scalar-relativistic MP2 gives an isolated pair of neutral P and Ru atoms (lowest electronic state found, classical scattering by the repulsive part of the potential, by centre-of-mass energy) (remark: not checked against measurements) a transport cross section at 100 eV of 3.62 Å², a transport cross section at 300 eV of 2.29 Å², a transport cross section at 1000 eV of 1.16 Å² and a transport cross section at 3000 eV of 0.561 Å².
scalar-relativistic PBE0 gives the S–Xe pair (neutral atoms, isolated) (lowest-lying state found, classical elastic scattering, repulsive part of the interaction, vs. relative kinetic energy) (remark: not checked against measurements) a transport cross section at 100 eV of 4.73 Å², a transport cross section at 300 eV of 2.79 Å², a transport cross section at 1000 eV of 1.38 Å² and a transport cross section at 3000 eV of 0.654 Å².
scalar-relativistic ωB97M-V predicts that the Co–Pd pair (neutral atoms, isolated) (lowest-lying state found, classical elastic scattering, repulsive part of the interaction, vs. relative kinetic energy) (remark: not checked against measurements) has a transport cross section at 100 eV of 3.92 Å², a transport cross section at 300 eV of 2.47 Å², a transport cross section at 1000 eV of 1.39 Å² and a transport cross section at 3000 eV of 0.757 Å².
scalar-relativistic CCSD(T) predicts that an isolated pair of neutral Sb and Hf atoms (lowest electronic state found, classical scattering by the repulsive part of the potential, by centre-of-mass energy) (remark: not checked against measurements) has a transport cross section at 100 eV of 5.65 Å².
scalar-relativistic LDA predicts that the Cd–W pair (neutral atoms, isolated) (lowest-lying state found, classical elastic scattering, repulsive part of the interaction, vs. relative kinetic energy) (remark: not checked against measurements) has a transport cross section at 100 eV of 5.31 Å², a transport cross section at 300 eV of 3.44 Å², a transport cross section at 1000 eV of 2.01 Å² and a transport cross section at 3000 eV of 1.14 Å².
scalar-relativistic Hartree-Fock predicts that an isolated pair of neutral Fe and Pb atoms (lowest electronic state found, classical scattering by the repulsive part of the potential, by centre-of-mass energy) (remark: not checked against measurements) has a transport cross section at 100 eV of 4.98 Å², a transport cross section at 300 eV of 3.07 Å², a transport cross section at 1000 eV of 1.67 Å² and a transport cross section at 3000 eV of 0.919 Å².
scalar-relativistic PBE0 predicts that the Ca–Cd pair (neutral atoms, isolated) (lowest-lying state found, classical elastic scattering, repulsive part of the interaction, vs. relative kinetic energy) (remark: not checked against measurements) has a transport cross section at 100 eV of 4.33 Å², a transport cross section at 300 eV of 2.57 Å², a transport cross section at 1000 eV of 1.38 Å² and a transport cross section at 3000 eV of 0.691 Å².
scalar-relativistic CCSD(T) gives an isolated pair of neutral H and Xe atoms (lowest electronic state found, classical scattering by the repulsive part of the potential, by centre-of-mass energy) (remark: not checked against measurements) a transport cross section at 100 eV of 1.33 Å², a transport cross section at 300 eV of 0.596 Å², a transport cross section at 1000 eV of 0.216 Å² and a transport cross section at 3000 eV of 0.0698 Å².
scalar-relativistic ωB97M-V gives the Cu–Re pair (neutral atoms, isolated) (lowest-lying state found, classical elastic scattering, repulsive part of the interaction, vs. relative kinetic energy) (remark: not checked against measurements) a transport cross section at 100 eV of 4.22 Å², a transport cross section at 300 eV of 2.73 Å², a transport cross section at 1000 eV of 1.59 Å² and a transport cross section at 3000 eV of 0.901 Å².
scalar-relativistic r2SCAN predicts that the Ti–Re pair (neutral atoms, isolated) (lowest-lying state found, classical elastic scattering, repulsive part of the interaction, vs. relative kinetic energy) (remark: not checked against measurements) has a transport cross section at 100 eV of 3.88 Å², a transport cross section at 300 eV of 2.58 Å², a transport cross section at 1000 eV of 1.50 Å² and a transport cross section at 3000 eV of 0.805 Å².
scalar-relativistic CCSD(T) gives the O–Ir pair (neutral atoms, isolated) (lowest-lying state found, classical elastic scattering, repulsive part of the interaction, vs. relative kinetic energy) (remark: not checked against measurements) a transport cross section at 100 eV of 2.76 Å², a transport cross section at 300 eV of 1.75 Å², a transport cross section at 1000 eV of 0.943 Å² and a transport cross section at 3000 eV of 0.460 Å².
scalar-relativistic Hartree-Fock gives an isolated pair of neutral Ga and In atoms (lowest electronic state found, classical scattering by the repulsive part of the potential, by centre-of-mass energy) (remark: not checked against measurements) a transport cross section at 100 eV of 4.51 Å², a transport cross section at 300 eV of 2.90 Å², a transport cross section at 1000 eV of 1.58 Å² and a transport cross section at 3000 eV of 0.830 Å².
scalar-relativistic ωB97M-V gives the S–Ti pair (neutral atoms, isolated) (lowest-lying state found, classical elastic scattering, repulsive part of the interaction, vs. relative kinetic energy) (remark: not checked against measurements) a transport cross section at 100 eV of 3.20 Å², a transport cross section at 300 eV of 1.91 Å², a transport cross section at 1000 eV of 0.886 Å² and a transport cross section at 3000 eV of 0.391 Å².
scalar-relativistic CCSD(T) predicts that the Na–Cl pair (neutral atoms, isolated) (lowest-lying state found, classical elastic scattering, repulsive part of the interaction, vs. relative kinetic energy) (remark: not checked against measurements) has a transport cross section at 100 eV of 2.59 Å², a transport cross section at 300 eV of 1.39 Å², a transport cross section at 1000 eV of 0.647 Å² and a transport cross section at 3000 eV of 0.257 Å².
scalar-relativistic CCSD(T) predicts that the He–Pb pair (neutral atoms, isolated) (lowest-lying state found, classical elastic scattering, repulsive part of the interaction, vs. relative kinetic energy) (remark: not checked against measurements) has a transport cross section at 100 eV of 1.98 Å², a transport cross section at 300 eV of 1.01 Å², a transport cross section at 1000 eV of 0.429 Å² and a transport cross section at 3000 eV of 0.170 Å².
scalar-relativistic Hartree-Fock predicts that the Ba–Lu pair (neutral atoms, isolated) (lowest-lying state found, classical elastic scattering, repulsive part of the interaction, vs. relative kinetic energy) (remark: not checked against measurements) has a transport cross section at 100 eV of 6.06 Å², a transport cross section at 300 eV of 3.78 Å², a transport cross section at 1000 eV of 2.12 Å² and a transport cross section at 3000 eV of 1.19 Å².
scalar-relativistic r2SCAN gives the He–Sc pair (neutral atoms, isolated) (lowest-lying state found, classical elastic scattering, repulsive part of the interaction, vs. relative kinetic energy) (remark: not checked against measurements) a transport cross section at 100 eV of 1.28 Å², a transport cross section at 300 eV of 0.579 Å², a transport cross section at 1000 eV of 0.211 Å² and a transport cross section at 3000 eV of 0.0647 Å².
scalar-relativistic CCSD(T) predicts that the Ne–Tc pair (neutral atoms, isolated) (lowest-lying state found, classical elastic scattering, repulsive part of the interaction, vs. relative kinetic energy) (remark: not checked against measurements) has a transport cross section at 100 eV of 3.13 Å², a transport cross section at 300 eV of 1.78 Å², a transport cross section at 1000 eV of 0.908 Å² and a transport cross section at 3000 eV of 0.424 Å².
scalar-relativistic r2SCAN gives the He–V pair (neutral atoms, isolated) (lowest-lying state found, classical elastic scattering, repulsive part of the interaction, vs. relative kinetic energy) (remark: not checked against measurements) a transport cross section at 100 eV of 1.23 Å², a transport cross section at 300 eV of 0.574 Å², a transport cross section at 1000 eV of 0.218 Å² and a transport cross section at 3000 eV of 0.0699 Å².
scalar-relativistic MP2 predicts that the Mg–Ta pair (neutral atoms, isolated) (lowest-lying state found, classical elastic scattering, repulsive part of the interaction, vs. relative kinetic energy) (remark: not checked against measurements; less sure, as one determinant describes the pair poorly) has a transport cross section at 100 eV of 3.81 Å², a transport cross section at 300 eV of 2.22 Å², a transport cross section at 1000 eV of 1.13 Å² and a transport cross section at 3000 eV of 0.571 Å².
scalar-relativistic r2SCAN predicts that the Mg–Cl pair (neutral atoms, isolated) (lowest-lying state found, classical elastic scattering, repulsive part of the interaction, vs. relative kinetic energy) (remark: not checked against measurements) has a transport cross section at 100 eV of 2.86 Å², a transport cross section at 300 eV of 1.49 Å², a transport cross section at 1000 eV of 0.686 Å² and a transport cross section at 3000 eV of 0.275 Å².
scalar-relativistic ωB97M-V predicts that an isolated pair of neutral O and Na atoms (lowest electronic state found, classical scattering by the repulsive part of the potential, by centre-of-mass energy) (remark: not checked against measurements) has a transport cross section at 100 eV of 1.66 Å², a transport cross section at 300 eV of 0.869 Å², a transport cross section at 1000 eV of 0.380 Å² and a transport cross section at 3000 eV of 0.140 Å².
scalar-relativistic PBE0 predicts that an isolated pair of neutral N and Cl atoms (lowest electronic state found, classical scattering by the repulsive part of the potential, by centre-of-mass energy) (remark: not checked against measurements) has a transport cross section at 100 eV of 2.01 Å², a transport cross section at 300 eV of 1.14 Å², a transport cross section at 1000 eV of 0.464 Å² and a transport cross section at 3000 eV of 0.182 Å².
scalar-relativistic MP2 predicts that an isolated pair of neutral Co and Zr atoms (lowest electronic state found, classical scattering by the repulsive part of the potential, by centre-of-mass energy) (remark: not checked against measurements; less sure, as one determinant describes the pair poorly; far from CCSD(T), as second order isn't enough) has a transport cross section at 100 eV of 3.51 Å², a transport cross section at 300 eV of 2.33 Å², a transport cross section at 1000 eV of 1.35 Å² and a transport cross section at 3000 eV of 0.711 Å².
scalar-relativistic CCSD(T) gives the Cu–Y pair (neutral atoms, isolated) (lowest-lying state found, classical elastic scattering, repulsive part of the interaction, vs. relative kinetic energy) (remark: not checked against measurements; less sure, as one determinant describes the pair poorly) a transport cross section at 100 eV of 3.84 Å², a transport cross section at 300 eV of 2.41 Å², a transport cross section at 1000 eV of 1.37 Å² and a transport cross section at 3000 eV of 0.727 Å².
scalar-relativistic LDA predicts that an isolated pair of neutral In and Sn atoms (lowest electronic state found, classical scattering by the repulsive part of the potential, by centre-of-mass energy) (remark: not checked against measurements) has a transport cross section at 100 eV of 5.38 Å², a transport cross section at 300 eV of 3.56 Å², a transport cross section at 1000 eV of 2.01 Å² and a transport cross section at 3000 eV of 1.09 Å².
scalar-relativistic MP2 predicts that the Si–W pair (neutral atoms, isolated) (lowest-lying state found, classical elastic scattering, repulsive part of the interaction, vs. relative kinetic energy) (remark: not checked against measurements; less sure, as one determinant describes the pair poorly) has a transport cross section at 100 eV of 3.93 Å² and a transport cross section at 300 eV of 2.42 Å².
scalar-relativistic Hartree-Fock predicts that the H–Pt pair (neutral atoms, isolated) (lowest-lying state found, classical elastic scattering, repulsive part of the interaction, vs. relative kinetic energy) (remark: not checked against measurements) has a transport cross section at 100 eV of 1.17 Å², a transport cross section at 300 eV of 0.595 Å², a transport cross section at 1000 eV of 0.233 Å² and a transport cross section at 3000 eV of 0.0860 Å².
scalar-relativistic Hartree-Fock predicts that the S–Sr pair (neutral atoms, isolated) (lowest-lying state found, classical elastic scattering, repulsive part of the interaction, vs. relative kinetic energy) (remark: not checked against measurements) has a transport cross section at 100 eV of 4.19 Å², a transport cross section at 300 eV of 2.44 Å², a transport cross section at 1000 eV of 1.15 Å² and a transport cross section at 3000 eV of 0.544 Å².
scalar-relativistic Hartree-Fock predicts that the Al–Hf pair (neutral atoms, isolated) (lowest-lying state found, classical elastic scattering, repulsive part of the interaction, vs. relative kinetic energy) (remark: not checked against measurements) has a transport cross section at 100 eV of 3.99 Å², a transport cross section at 300 eV of 2.34 Å², a transport cross section at 1000 eV of 1.18 Å² and a transport cross section at 3000 eV of 0.597 Å².
scalar-relativistic r2SCAN gives the Mg–Sr pair (neutral atoms, isolated) (lowest-lying state found, classical elastic scattering, repulsive part of the interaction, vs. relative kinetic energy) (remark: not checked against measurements) a transport cross section at 100 eV of 3.80 Å², a transport cross section at 300 eV of 2.03 Å², a transport cross section at 1000 eV of 0.983 Å² and a transport cross section at 3000 eV of 0.449 Å².
scalar-relativistic r2SCAN gives the O–F pair (neutral atoms, isolated) (lowest-lying state found, classical elastic scattering, repulsive part of the interaction, vs. relative kinetic energy) (remark: not checked against measurements; the basis may hold a barely bound electron too tightly) a transport cross section at 100 eV of 1.32 Å², a transport cross section at 300 eV of 0.748 Å², a transport cross section at 1000 eV of 0.324 Å² and a transport cross section at 3000 eV of 0.114 Å².